Simulation summary

## Si(111) with every top Si atom bearing a single F, etch step (*Si)SiF3 + HF(g) → *SiH + SiF4(g) (HF breaking the last Si-Si back bond; once the site has reacted with 2 F2), 1.15 nm² supercell
RPBE//r2SCAN+rVV10 results
remark: not checked against measurements; an adsorbed atom starts beneath the surface
adsorption energy of the reactant in the initial state, negative when bound: 0.26 eV
reaction energy from the separated reactants to the separated products: -2.41 eV
reaction energy to the adsorbed products, referenced to the separated reactants, excluding desorption: -2.16 eV
E_des of the gaseous product: -0.25 eV

## hydroxylated monoclinic HfO₂(1̄11) surface with terminal and bridging OH densities of 2.3 and 2.3 nm⁻², respectively, reaction O-H* + MoF6 → O-MoF5* + HF (first ligand exchange), 1.31 nm² supercell
rev-vdW-DF2//r2SCAN+rVV10 results
remark: not checked against measurements; other bonds change too
ΔE_ads before reaction (negative if bound): -2.10 eV
reaction energy from separated reactants to separated products: -2.17 eV
reaction energy to the adsorbed product state, referenced to the separated reactants, before desorption: -1.88 eV

## Si0.5Ge0.5(100)-(2×1), with one H on each dimer atom, etch step (*Ge)2(*SiH)GeH + CF3(g) → (*Ge)2(*SiH)Ge• + CHF3(g) (CF3• taking H), 1.22 nm² cell
RPBE//r2SCAN+rVV10 results
remark: not checked against measurements; one random arrangement of the alloy
adsorption energy of the reactant in the initial state, negative when bound: 0.18 eV
reaction energy from the separated reactants to the separated products: -1.55 eV
reaction energy to the adsorbed products, referenced to the separated reactants, excluding desorption: -1.42 eV
E_des of the gaseous product: -0.13 eV

## α-cristobalite SiO2(101) with 4.9 single silanols per nm², reaction O-H* + GeCl4 → O-GeCl3* + HCl (first ligand exchange), 1.63 nm² cell
HSE06-D3(BJ)//r2SCAN+rVV10 results
remark: not checked against measurements
pre-reaction adsorption energy (negative = energetically favorable): -0.51 eV
reaction energy from separated reactants to separated products: -0.10 eV
ΔE_rxn from separated reactants to products still adsorbed on the surface: -0.52 eV
gaseous product desorption energy: 0.42 eV

## β-Si₃N₄(0001) (NH₂: 6.0 nm⁻², NH: 6.0 nm⁻²), etch step (*N)2(*NH)SiH + HF(g) → (*N)2SiHF···*NH2 (HF adding across the Si-N back bond (to *NH)), cell area 1.50 nm²
HSE06-D3(BJ)//r2SCAN+rVV10 with a CCSD(T) cluster correction results
remark: not checked against measurements
energy of adsorption before reaction (negative = favourable): -0.68 eV
ΔE_rxn from isolated reactants to product: 0.15 eV

## hydrogen-terminated Ge(111) surface, reaction SnCl4(g) + H* → SnCl3* + HCl(g) (exchange with a surface group; the two bonds swap partners) at a surface Ge atom, 1.25 nm² supercell
RPBE//r2SCAN+rVV10 results
remark: not checked against measurements
ΔE_ads before reaction (negative if bound): 0.22 eV
reaction energy from separated reactants to separated products: -0.02 eV
reaction energy to the adsorbed product state, referenced to the separated reactants, before desorption: 0.01 eV
product desorption energy: -0.03 eV

## otherwise H-passivated 4H-SiC(0001) surface with bilayer-high steps, reaction H(g) + SiH2Cl* → SiH2* + HCl(g) (abstraction by a radical) at a surface C atom at a step's edge, adjacent C-H group, surface supercell of 2.62 nm²
r2SCAN+rVV10 results
remark: not checked against measurements
ΔE_ads before reaction (negative if bound): -0.13 eV

## bare wz-ZnO(101̄0), ligand transfer O* + SOCl2 → O-SOCl* + Cl*, which hands Cl to a top Zn atom (originally bonded to 3 O), 1.34 nm² supercell
rev-vdW-DF2//r2SCAN+rVV10 results
remark: not checked against measurements
adsorption energy of the reactant in the initial state, negative when bound: -0.88 eV
reaction energy referenced to the separated reactants: -2.55 eV
lowest reaction energy found among the sites, separated reactants to product: -2.68 eV